{"formula": "monoclinic (P21/c) HfO2 with Al on 6.25% of the cation sites, compensating vacancies on 1.56% of the O sites and uncompensated vacancies on 3.12% of the O sites", "case": "stress-free, one quasi-random Hf30Al2O61 cell", "xc": "r2SCAN+rVV10", "remark": "not checked against measurements", "short lattice constant of the pseudocubic cell [Å]": 5.090, "intermediate pseudocubic lattice constant [Å]": 5.136, "largest of the three pseudocubic cell lengths [Å]": 5.249}
{"formula": "unsupported (001) nanosheet comprising 6 cationic layers of t-HfO2 (P42/nmc)", "case": "orientation given for a 3.6 × 3.6 × 5.2 Å bulk cell, each surface carrying 3 adsorbed H2O per 25 Å²", "xc": "PBEsol on r2SCAN+rVV10 geometries", "remark": "not checked against measurements; the film left that phase as it relaxed, and what it became depends on the search", "slab energy in excess of the bulk crystal and free H2O at 0 K, divided by the total area of both surfaces [J m⁻²]": -0.846, "E − E_ref (ref.: bulk monoclinic P21/c with isolated H2O at 0 K) [meV per cation]": -88.9}
{"formula": "H transfer from adsorbed NH2 to the Si/Ti-terminated C54-TiSi2(131) surface (unit cell with a < b < c) to give NH* and H*", "xc": "r2SCAN+rVV10//rev-vdW-DF2", "remark": "not checked against measurements", "reaction energy at infinite separation of the adsorbed species [eV]": -0.41}
{"formula": "polar orthorhombic (Pca21) ZrO2 with Al on 12.5% of the cation sites and Nb on 12.5% of the cation sites", "case": "stress-free, one quasi-random Zr24Al4Nb4O64 cell", "xc": "r2SCAN+rVV10", "effective coordination number around Al": 5.4, "average bond length of Al [Å]": 1.927, "effective coordination number around Zr": 6.3, "average bond length of Zr [Å]": 2.123, "effective coordination number around Nb": 5.8, "average bond length of Nb [Å]": 2.007}
{"formula": "In4AsP3", "sg": "P-43m", "case": "Sb on P's site, an ordered alloy, in the growth that favours it most, with chemical potentials relative to the elements of -0.41 eV for Sb and -0.7 eV for P", "xc": "r2SCAN+rVV10 with HSE06 band edges", "remark": "the defect may not keep this charge in a larger cell; not checked against measurements", "formation energy (charge +1, Fermi level at VBM) [eV]": 0.78}
{"formula": "gaseous MgEt(NH2)", "case": "name: amido(ethyl)magnesium", "xc": "binary-encounter-Bethe (BEB) theory on Hartree-Fock orbitals with an ωB97M-V threshold", "remark": "not checked against measurements", "kiz (Maxwellian, Te = 2 eV) [m³/s]": 5.4e-16, "kiz (Maxwellian, Te = 3 eV) [m³/s]": 3.5e-15, "kiz (Maxwellian, Te = 5 eV) [m³/s]": 2e-14, "kiz (Maxwellian, Te = 10 eV) [m³/s]": 9e-14}
{"formula": "Σ3 (110) twist grain boundary in L12 Al3Sc", "xc": "RPBE", "remark": "not checked against measurements; the cut leaves faces that lie above the crystal's plain ones", "separation work [J m⁻²]": 1.88}
{"formula": "amorphous InGaZnO4 with 6.9 OH per nm²", "case": "N atom (in C8H25N4Zr; bonded to H, 2 C and Zr) of reacted Zr(NMe2)4 (turned into C8H25N4Zr (with H from the slab, on Ga and O)), coverage 0.86 per nm²", "xc": "r2SCAN ΔSCF on r2SCAN+rVV10 geometries", "remark": "its lab check passed, but had no case like this; one small patch, and a learned potential made the glass; the surface is metastable, as it has a lower form; other products may be lower", "N 1s core-level binding energy (CLBE, from the surface's pre-adsorption vacuum level, aligned to one measured peak) [eV]": 404.84}
{"formula": "gas-phase reaction GeMe3(iPr) → GeHMe3 + propene", "xc": "PBE0-D3(BJ)", "remark": "not checked against measurements", "heat of reaction at 298 K (ΔH, negative if exothermic) [kJ/mol]": 113.1, "ΔS(298 K, 1 bar) for the reaction [J/(mol K)]": 164}
{"formula": "O-site F in amorphous In-Zn mixed oxide ([In]:[Zn] = 2:1)", "case": "O site originally coordinated by three In at 2.04, 2.05 and 2.11 Å, Fermi level at the CBM, relative to ½F2 and ½O2", "xc": "r²SCAN", "remark": "a learned potential made the glass; not checked against measurements; one site in one model; the ion has left its site, so it's more like an interstitial near a neutral vacancy; in a larger cell the conduction band may take its electrons", "formation energy in charge state -1 [eV]": 0.61}
{"formula": "a free-standing (101) film of 8 cation layers cut from polar orthorhombic (Pca21) ZrO2", "case": "polar axis c, with 1 HCl taken up on each face per 37 Å² cell, faces named by its polarization as cut", "xc": "LDA on r2SCAN+rVV10 geometries", "remark": "not checked against measurements; the film left that phase as it relaxed, and what it became depends on the search; sensitive to the arrangement of H", "vacuum level (VL) offset of the +P face with respect to the −P face [eV]": 0.81}
{"formula": "WCl5(NCO) → WCl4(NCO) + Cl (gas phase)", "xc": "B2GP-PLYP-D3(BJ)//ωB97X-D3(BJ)", "remark": "not checked against measurements", "D_0 [eV]": 2.45}